Simulation summary

Calculations on monoclinic ordered Rb<sub>0.5</sub>Na<sub>0.5</sub>IO<sub>3</sub> [Pm] with HSE yield a calculated lowest direct band-gap energy E<sub>dir</sub> of 4.133 eV.

With r²SCAN, we obtain for orthorhombic TiNbGaAl [Pmmm] ((100) plane strained biaxially by -1%) (remark: without LO-TO splitting) a highest phonon wavenumber at q = 0 (without LO–TO splitting) of 339 1/cm.

Calculations on tetragonal CuAl<sub>2</sub>PSe<sub>2</sub> [I-4m2] with HSE yield a cell volume per atom of 21.4 A^3/atom.

With HSEsol, we obtain for monoclinic In<sub>4</sub>B<sub>2</sub>N<sub>4</sub>AsP [Cm] (in the unit cell of Ga<sub>4</sub>B<sub>2</sub>N<sub>4</sub>AsP) a calculated band-gap energy of 1.01 eV.

Calculations on Cd2SeTe [P3m1] with r²SCAN yield a lowest ω<sub>opt</sub>(Γ) (< 0 if imaginary) of 30.46 1/cm.

Calculations on RbLaSe2 [P-3m1] with WC yield a calculated band-gap energy of 2.18 eV.

With optB86b-vdW, we obtain for hexagonal Ru<sub>3</sub>Al<sub>5</sub> [P-6m2] (remark: doubtful) an average DOS within approximately ±0.2 eV of the Fermi level of 0.497 states/eV per atom.

With DFT-LDA, we obtain for K2SnH6 [P-3m1] a lowest ω<sub>opt</sub>(Γ) (< 0 if imaginary) of 116.7 1/cm.

Calculations on tetragonal CuAg<sub>8</sub> [I4/mmm] with MACE-MPA-0 (machine-learned potential) yield a cell volume per atom of 17.4 A^3/atom.

Calculations on rhombohedral Ca<sub>3</sub>Sb<sub>2</sub>S<sub>4</sub>Te<sub>2</sub> [R-3m] ((0001) plane strained biaxially by -0.75%) with r2SCAN+D3(BJ) yield an E(ε) − E(0) of 0.954 meV atom⁻¹ and a mean in-plane stress σ<sub>∥</sub> (positive = tensile) of -0.787 GPa.

Calculations on Cd2SiS4 [I-42m] (+3% uniaxial strain along [100]) with GGA-PBEsol yield a lowest ω<sub>opt</sub>(Γ) (< 0 if imaginary) of 62.39 1/cm, a ⟨ε<sub>∞</sub>⟩ of 5.497 and a static refractive index n(0) averaged over directions of 2.345.

With HSE, we obtain for K2AlInO4 [P2/m] (on the lattice of K2ScInO4) a calculated lowest direct band-gap energy E<sub>dir</sub> of 3.955 eV.